First-principles data

According to transition-state theory on HSE06-D3(BJ)//r2SCAN+rVV10 with a ωB97M-V cluster correction, the reaction O-H* + SiHCl3 → O-SiCl3* + H2 (first ligand exchange) on (101) surface of α-cristobalite SiO₂ with 4.9 Q³ silanols per nm² (in-plane supercell area of 1.63 nm²) (remark: r2SCAN+rVV10 missed its lab check on barriers) has a log10 of the barrier-crossing rate in s⁻¹ per vacant site from the gas phase at 100 °C and 1 Torr of -13.6, a log10 of the barrier-crossing rate in s⁻¹ per vacant site from the gas phase at 200 °C and 1 Torr of -10.6, a log10 of the barrier-crossing rate in s⁻¹ per vacant site from the gas phase at 300 °C and 1 Torr of -8.6, a log10 of the barrier-crossing rate in s⁻¹ per vacant site from the gas phase at 400 °C and 1 Torr of -7.2, a log_10 k(100 °C) for barrier crossing by the adsorbed reactant (k in s⁻¹) of -8.5 and a log_10 k(200 °C) for barrier crossing by the adsorbed reactant (k in s⁻¹) of -4.3.
According to transition-state theory on r2SCAN+rVV10, the reaction GeH4(g) → GeH3* + H* (dissociative adsorption) at the two atoms of one dimer (bare Si and bare Si) on clean Si(001)-2×1, strained by +1.5% in its plane (2.44 nm² cell) (remark: this method missed its lab check on barriers) has a log10 r (r in s⁻¹ per free site), from the gas phase at 1 Torr and 400 °C of 3.6, a log10 r (r in s⁻¹ per free site), from the gas phase at 1 Torr and 600 °C of 3.5, a log10 r (r in s⁻¹ per free site), from the gas phase at 1 Torr and 800 °C of 3.5, a log10 r (r in s⁻¹ per free site), from the gas phase at 1 Torr and 1000 °C of 3.5, a base-10 logarithm of the rate constant (s⁻¹) at 400 °C, with the adsorbed state as the initial state of 10.1 and a base-10 logarithm of the rate constant (s⁻¹) at 600 °C, with the adsorbed state as the initial state of 10.6.
At the transition-state theory on HSE06-D3(BJ)//r2SCAN+rVV10 level, the reaction Ge2H6(g) → GeH3* + GeH3* (dissociative adsorption) at the two atoms of one dimer (bare Ge and bare Ge) on Si(001)-(2×1):H surface, apart from the reacting sites (A = 2.36 nm² per surface cell) (remark: r2SCAN+rVV10 missed its lab check on barriers) shows a log10 r (r in s⁻¹ per free site), from the gas phase at 1 Torr and 400 °C of 2.2, a log10 r (r in s⁻¹ per free site), from the gas phase at 1 Torr and 600 °C of 2.0, a log10 r (r in s⁻¹ per free site), from the gas phase at 1 Torr and 800 °C of 2.0, a log10 r (r in s⁻¹ per free site), from the gas phase at 1 Torr and 1000 °C of 1.9, a base-10 logarithm of the rate constant (s⁻¹) at 400 °C, with the adsorbed state as the initial state of 8.4 and a base-10 logarithm of the rate constant (s⁻¹) at 600 °C, with the adsorbed state as the initial state of 9.2.